compound & symmetry & theory & result \\
\hline
GaAlGe2O7 & Cc, No. 9 & r2SCAN & calculated density 4.528 g/cm^3; average nearest-neighbor distance 1.750 Å; a-axis length 7.206 Å; unit-cell edge length b 7.888 Å; length of lattice vector c 9.792 Å; β (conventional cell) 111.1 ° \\
TiKO6I & P312, No. 149 & r2SCAN & calculated density 3.756 g/cm^3; average nearest-neighbor distance 1.989 Å; average distance from K to its 6 nearest neighbors 2.748 Å \\